r²SCAN+rVV10 gives AgAlSnSe4 in I-4 a shear modulus of elasticity of 16 GPa and a Young's modulus of elasticity of 41 GPa.
r²SCAN+rVV10 gives MgHgTeSe in R3m a mass per unit volume of 5.88 g/cm³, an energy relative to competing phases of 98 meV per atom and an E_coh of 2.66 eV per atom.